Simulation summary

Within PBEsol, tetragonal O4 Ti1 V1(100) surface (P-42₁m) (6.8 Å thick) is found to have a net spin moment of 0.16 μ_B/atom.
Within r2SCAN, monoclinic Fe5 Mn1 (P2/m) is found to have a net spin moment of 2.03 μ_B/atom.
rhombohedral Cd1 Mn1 Se1 Te1(11-20) surface (R3m) (8.7 Å thick) was studied in PBE (remark: not the ground state), where its net spin moment equals 1.25 μ_B/atom.
Within PBE, the (111) surface of L12 MnZn3 (Pm-3m) (8.8 Å film) (remark: not the ground state) is found to have a net spin moment of 0.88 μ_B/atom.